First-principles data

formula & functional & remark & BDE at 298 K [kJ mol⁻¹] & reaction entropy ΔS_r (298 K, 1 bar) [J/(mol K)] \\
\hline
the gas-phase reaction Cu(C5Me5)2 → Cu(C5Me5) + C5Me5 & PBE0-D3(BJ) & not checked against measurements; the functionals disagree widely & 221.6 & 179 \\